Calculated properties

DFT (r2SCAN) run on Hf₅Sn₂ (C2/m) finished: bulk modulus = 116 GPa
DFT (r2SCAN) run on FeCo₂Al₈ (Immm) finished: bulk modulus = 130 GPa
DFT (r2SCAN) run on Ca₂Ag₃In₅ (Cmc2₁) finished: bulk modulus = 57 GPa
DFT (r2SCAN) run on La₂O₂(CO₃) (C2/c) finished: bulk modulus = 117 GPa
DFT (r2SCAN) run on Rb₂AgVTe₄ (Fddd) finished: bulk modulus = 15 GPa
r2SCAN+rVV10 run on CuRhSnS4 (P4122) finished: bulk modulus = 101 GPa
DFT (r2SCAN) run on MoB3 (R-3m) finished: bulk modulus = 280 GPa
r2SCAN+U run on Mg₁₄FeSnSi₈O₃₂ (P1̄) finished: bulk modulus = 128 GPa
DFT (r2SCAN) run on VFeH (Pmma) finished: bulk modulus = 162 GPa
r2SCAN+rVV10 run on Ga₂Si₂O₇ (P2₁/c) finished: bulk modulus = 132 GPa
DFT (r2SCAN) run on CdIn₂Se₂S₂ (F4̄3m) finished: bulk modulus = 66 GPa
r2SCAN+rVV10 run on Mn₃CrSe₆ (R3̄) finished: bulk modulus = 55 GPa
r2SCAN+U run on LaWO4 (P2/c) finished: bulk modulus = 151 GPa
DFT (r2SCAN) run on Ga₂AlAsSe₃ (Cm) finished: bulk modulus = 44 GPa
r2SCAN+U+rVV10 run on LaNi₄(AsO₃)(AsO₅)(AsO₄) (P1) finished: bulk modulus = 86 GPa
DFT (r2SCAN) run on YSc₃Ni₄ (P2₁/m) finished: bulk modulus = 94 GPa